monoclinic Cu1 F5 Hg1 (space group C2/m) | r2SCAN | calculated least direct gap 0.85 eV